PBEsol on HSE06 geometries gives a Mn-for-Zn substitution in zinc(II) oxide (ZnO) (charge 0, spin 5/2, about C3v symmetry, nucleus: Zn with 4 O at 1.97 to 1.98 Å, 3.22 Å from the atom with the most spin, mean of 3 alike) a zinc-67 nuclear quadrupole coupling constant (NQCC) of 2.43 MHz and a N↑ − N↓ in the atom's Voronoi cell of 0.006 electrons.